First-principles data

At the r2SCAN+rVV10 level, the etch step (*O)Si(CH3)3 + HCl(g) → *OH + SiCl(CH3)3(g) (HCl breaking the last Si-O back bond) on silylated alpha-cristobalite SiO2 (101) surface, 2.4 O-SiMe3 and 2.4 OH per square nanometer (A = 1.63 nm² per surface cell) shows a Bader charge of the reacting O at the TS of -1.54 e, a Bader charge of the reacting Si at the TS of 2.91 e, a Bader charge of the reacting Cl at the TS of -0.71 e and a Bader charge of the reacting H at the TS of 0.62 e.

According to r2SCAN+rVV10, the reaction Mo(CO)6 → Mo(CO)5* + CO on OH-terminated amorphous TiO2 (4.1 OH nm⁻²) (slab cell with a surface area of 1.46 nm²) (remark: one patch of a glass that a learned potential made) has a net Bader charge of the reacting O atom at the TS of -1.19 e, a net Bader charge of the reacting Mo atom at the TS of 1.46 e and a net Bader charge of the reacting C atom at the TS of 1.12 e.

At the r2SCAN+rVV10 level, the etch step HF(g) → F (on 1 Hf) + H (on 1 O) (HF splitting its H-F bond, starting over Hf and O) on amorphous HfO2 with 6.7 OH per nm² (1.19 nm² cell) (remark: one patch of a glass that a learned potential made) shows a Bader charge of the reacting O at the TS of -1.37 e, a Bader charge of the reacting Hf at the TS of 2.71 e, a Bader charge of the reacting F at the TS of -0.79 e and a Bader charge of the reacting H at the TS of 0.70 e.

At the r2SCAN+rVV10 level, the reaction O-H* + MoF6 → O-MoF5* + HF at a full inhibitor layer of bis(dimethylamino)dimethylsilane (bound by SiMe2(NMe2)2 + H* → SiC4H12N* + C2H7N; 1.8 per nm²), less one molecule per cell, on OH-terminated amorphous Al2O3 (7.2 OH nm⁻²) (slab cell with a surface area of 1.11 nm²) (remark: one patch of a glass that a learned potential made; the slab has a lower form) shows a net Bader charge of the reacting O atom at the TS of -1.24 e, a net Bader charge of the reacting H atom at the TS of 0.68 e, a net Bader charge of the reacting Mo atom at the TS of 2.97 e and a net Bader charge of the reacting F atom at the TS of -0.76 e.

At the r2SCAN+rVV10 level, the reaction C6H4N3* + H2O → benzotriazole + OH* at a full inhibitor layer of benzotriazole (bound by benzotriazole → C6H4N3* + ½ H2; 4.7 per nm²) on clean Cu(111) (slab cell with a surface area of 1.48 nm²) shows a net Bader charge of the reacting O atom at the TS of -1.21 e and a net Bader charge of the reacting H atom at the TS of 0.60 e.

According to r2SCAN+rVV10, the reaction Mo(CO)5* + H2 → Mo(CO)5(H2) (which leaves the surface) on β-Si3N4(0001) with 6.0 OH and 6.0 NH per nm², carrying the product of Mo(CO)6 → Mo(CO)5* + CO (slab cell with a surface area of 1.50 nm²) (remark: the saddle may be that of another motion; the slab has a lower form) has a net Bader charge of the reacting O atom at the TS of -1.47 e and a net Bader charge of the reacting Mo atom at the TS of 1.39 e.

At the r2SCAN+rVV10 level, the reaction [O]* + MoO2Cl2 → Cl* + [O]MoO2Cl* at a full inhibitor layer of acetic acid (bound by AcOH → C2H3O* + O* + ½ H2; 3.9 per nm²) on clean Mo(110) (slab cell with a surface area of 1.54 nm²) (remark: an unconfirmed saddle) shows a net Bader charge of the reacting O atom at the TS of -1.18 e and a net Bader charge of the reacting Cl atom at the TS of -0.61 e.

According to r2SCAN+rVV10, the reaction RuO4 → RuO3* + O* at a full inhibitor layer of benzenethiol (bound by PhSH → C6H5* + S* + ½ H2; 1.9 per nm²) on clean Ru(0001) (slab cell with a surface area of 1.57 nm²) has a net Bader charge of the reacting O atom at the TS of -0.90 e.

At the r2SCAN+rVV10 level, the reaction O-H* + Ru(dmpd)2 → O-Ru(dmpd)* + Hdmpd (Ru(dmpd)2 = bis(2,4-dimethylpentadienyl)ruthenium) on hydroxylated monoclinic ZrO2(-111) with 4.5 bridging OH nm⁻² (slab cell with a surface area of 1.33 nm²) shows a net Bader charge of the reacting O atom at the TS of -1.26 e, a net Bader charge of the reacting H atom at the TS of 0.13 e and a net Bader charge of the reacting Ru atom at the TS of 0.84 e.